First-principles data

| Formula | Space group | System | Functional | Remark | Result | expt. |
|---|---|---|---|---|---|---|
| (11-20)-oriented MnSiSb2 surface | P3m1 | thickness t = 4.0 Å | DFT (LDA) | - | largest on-site spin moment 4.709 Bohr magnetons | - |
| 4H-ZnS | - | As at the S position (site 1 of 2), 1/16 substitution | DFT (PBEsol) | doubtful: the moment doesn't fit the electron count, so bands are partly filled on this k-mesh | total spin magnetic moment of the cell 0.556 Bohr magnetons; largest on-site spin moment 0.121 Bohr magnetons | - |
| YLuTa2O8 | P2 | - | DFT (PBE) | - | theoretical density 8.342 g/cm³; average nearest-neighbor distance ⟨dNN⟩ 1.984 angstrom; lattice parameter a 5.113 angstrom; lattice parameter b 5.573 angstrom; c 5.294 angstrom; ∠(a, c) of the conventional cell 95.87 deg | - |
| (100)-oriented Pt2GeSi surface | Pmma | thickness t = 5.0 Å | DFT (PBE) | - | density of electronic states g(E) within roughly 0.2 eV on either side of the Fermi level 0.172 states/eV per atom | - |
| LiB2C4 | Cmmm | Cl substituting for B, 1 in 8 | DFT (PBE) | - | average distance from the impurity site to the 3 nearest atoms 2.115 angstrom; per-atom volume change ΔV/V0 9.992 % | - |
| (010)-oriented PdNiGeSi surface | Pmn2_1 | thickness t = 5.7 Å | DFT (PBE) | - | work function 4.68 eV | - |
| Ga4PAs2Sb | Pmm2 | - | DFT (PBE) | - | conduction-band effective mass 0.04 m_0 | - |
| ZnSiS3 | R3m | nanosheet, 1L nanosheet | PET-OMat-S (machine-learned potential) | doubtful: it includes the strain energy of another functional's geometry | E_form -0.43 eV per atom | - |
| corundum-type In2O3 | R-3c | (0001) surface, 7.4 Å film | DFT (PBE) | - | calculated band gap 1.54 eV | bulk In2O3 (corundum (α), R-3c): optical gap = 3.7 eV |
| (001)-oriented IrPd2NiGe2 surface | P-4m2 | thickness t = 6.4 Å | optB88-vdW | - | density of electronic states g(E) within roughly 0.2 eV on either side of the Fermi level 0.663 states/eV per atom | - |
| fcc La | Fm-3m | - | DFT (PBEsol) | - | density of electronic states g(E) within roughly 0.4 eV on either side of the Fermi level 1.594 states/eV per atom | - |
| As2Te3 | C2/m | nanosheet, 1L nanosheet | PBE0@PBE | - | CBM depth below vacuum 3.66 eV | - |
| SrN2 | I4/mmm | - | DFT (PBEsol) | doubtful: it includes the strain energy of another functional's geometry | E_form -0.60 eV per atom | - |
| (11-20)-oriented In2GaSbAs2 surface | P3m1 | thickness t = 6.6 Å | DFT (PBE) | - | CBM depth below vacuum 4.41 eV | - |
| (11-20)-oriented Al5As4Sb surface | R3m | thickness t = 4.1 Å | hybrid DFT (HSE06) | - | valence band maximum below the vacuum level 5.98 eV | - |
| Au2P3 | C2/m | Pd at the Au position (2-fold site), 1/12 substitution | DFT (r2SCAN) | - | lattice parameter a 5.881 angstrom; lattice parameter b 14.53 angstrom; c 4.662 angstrom; average distance from the impurity site to the 2 nearest atoms 2.319 angstrom; per-atom volume change ΔV/V0 -1.886 % | - |
| Ta | - | slab model of the (110) surface, t ≈ 14 Å, outermost Ta atoms replaced with Au | rSCAN | - | density of electronic states g(E) within roughly 0.2 eV on either side of the Fermi level 0.943 states/eV per atom | - |
| GaSb | - | (10-10) film, about 8 Å thick, with P for the outermost Sb | DFT (PBE) | - | CBM depth below vacuum 4.61 eV | - |
| Cd2SeTe | P3m1 | neutral Te-on-Se antisite, 36-atom cell | HSE06@PBE | - | calculated largest eigenvalue gap in the neighborhood of the Fermi level 0.984 eV; calculated energy separation between the highest filled and lowest empty states 0.984 eV | - |
| Ni3N | P6_322 | neutral native N interstitial, 24-site supercell | DFT (PBE) | - | max. displacement of host atoms 0.268 angstrom | - |
| AuGaO2 | P63/mmc | Zn substituting for Ga, 25% Zn | DFT (PBEsol) | - | density of electronic states g(E) within roughly 0.4 eV on either side of the Fermi level 0.256 states/eV per atom | - |
| GaAlB2N4 | P3m1 | neutral N-site vacancy (next to 4 B), 32-site supercell | SCAN | - | calculated largest eigenvalue gap in the neighborhood of the Fermi level 0.988 eV; calculated energy separation between the highest filled and lowest empty states 0.000 eV | - |
| PbO | - | neutral O-site vacancy in a sheet, 36-site supercell | hybrid DFT (HSE06) | - | CBM depth below vacuum 1.80 eV | - |
| (111)-oriented L12 MnPt3 surface | - | thickness t = 20.1 Å | DFT (LDA) | doubtful: it includes the strain energy of another functional's geometry | E_surf 2.22 J/m² | - |
| rock salt PbSe | Fm-3m | neutral Pb-site vacancy, 32-site supercell | DFT (PBEsol) | - | total spin magnetic moment of the cell 0.000 Bohr magnetons; largest on-site spin moment 0.000 Bohr magnetons | - |
| Rh2CoCu3Ni2 | Fmm2 | - | DFT (PBE) | - | net magnetization 0.47 μB per atom | - |
| (010)-oriented ScAl3N4 surface | Cm | thickness t = 6.4 Å | optB88-vdW | - | valence band maximum below the vacuum level 5.12 eV | - |
| InAlO3 | C2/m | (100) surface, 12.6 Å film | PBE+D3(BJ) | - | valence band maximum below the vacuum level 6.71 eV | - |
| CdAl2 | - | slab model of the (100) surface, ~7 Å thick ({110} of the parent cubic lattice), outermost Cd replaced by Mg | DFT (PBE) | - | work function 3.64 eV | - |
| MgCd3Zn2O6 | P3m1 | Cu at the Zn position (site 2 of 2), 16.7% Cu substitution | PBE0 | - | total spin magnetic moment of the cell 1 Bohr magnetons; largest on-site spin moment 0.778 Bohr magnetons | - |
| CdMg4O5 | Cm | - | PBE+D4 | doubtful | hole effective mass (harmonic mean over directions) 2.304 m_0 | - |
| NaHg | Cmcm | - | DFT (LDA) | - | calculated band gap 0.00 eV | - |